compound & space group & system & method & result \\
\hline
BaPdBiO6 & P312, #149 & - & GGA-PBEsol & lowest optical phonon at the zone centre (negative if imaginary) 89.39 cm⁻¹ \\
Cu3TaS3Te & R3m & +1.12% shear strain between [0001] and [1-100] & r²SCAN & lowest optical phonon at the zone centre (negative if imaginary) 79.27 cm⁻¹ \\
GaAlNP & R3m, #160 & - & GGA-PBEsol & lowest optical phonon at the zone centre (negative if imaginary) 68.41 cm⁻¹ \\
V2TiMoSi4 & Pmm2, #25 & - & GGA-PBEsol & lowest optical phonon at the zone centre (negative if imaginary) 123.6 cm⁻¹ \\
Sb2SSeTe & P2_1/m, #11 & (010) biaxial strain, ε = +1% & MACE-MPA-0+D3(BJ) (machine-learned potential) & lowest optical phonon at the zone centre (negative if imaginary) 49.97 cm⁻¹ \\
AgCu6In & P-6m2, #187 & - & PET-OMAD-S (machine-learned potential) & lowest optical phonon at the zone centre (negative if imaginary) 69.64 cm⁻¹ \\
FeSi-type PtAl & - & (111) in-plane biaxial strain of +1.6%, no out-of-plane cell relaxation & EAM (force field) & lowest optical phonon at the zone centre (negative if imaginary) 40.18 cm⁻¹ \\
BaCaSnBi & Pmmm, #47 & - & GGA-PBEsol & lowest optical phonon at the zone centre (negative if imaginary) 49.59 cm⁻¹ \\
Ti2ZnGa & P4/mmm, #123 & - & GGA-PBEsol & lowest optical phonon at the zone centre (negative if imaginary) 154.7 cm⁻¹ \\
TiSnPtSe6 & P312, #149 & at p = 6 GPa & optB88-vdW & lowest optical phonon at the zone centre (negative if imaginary) -60.26 cm⁻¹ \\
Ruddlesden-Popper Ba2SnO4 & I4/mmm & +2% uniaxial strain along [110], other dimensions held & GGA-PBEsol & lowest optical phonon at the zone centre (negative if imaginary) 76.81 cm⁻¹; mean electronic relative permittivity 4.408; long-wavelength refractive index (mean over directions) 2.100 \\
Ga3Al5P8 & P3m1, #156 & - & GGA-PBEsol & lowest optical phonon at the zone centre (negative if imaginary) 41.23 cm⁻¹; mean lattice thermal conductivity at 300 K 39.85 W/(m K); lattice thermal conductivity across the c axis at 300 K 46.02 W/(m K); lattice thermal conductivity along the c axis at 300 K 27.51 W/(m K); mean lattice thermal conductivity at 300 K with a single isotope of each element 40.58 W/(m K) \\
K3In2I5 & I4/mmm, #139 & - & GGA-PBEsol & lowest optical phonon at the zone centre (negative if imaginary) 12.14 cm⁻¹; mean electronic relative permittivity 4.829; long-wavelength refractive index (mean over directions) 2.198 \\
PdNi5 & Cmmm, #65 & - & MACE-MPA-0 (machine-learned potential) & lowest optical phonon at the zone centre (negative if imaginary) 142.8 cm⁻¹ \\
ZrZn5 & Cmmm, #65 & - & r²SCAN & lowest optical phonon at the zone centre (negative if imaginary) 86.29 cm⁻¹ \\
MgTi2C & R3m, #160 & - & HSE12 & lowest optical phonon at the zone centre (negative if imaginary) 114.6 cm⁻¹ \\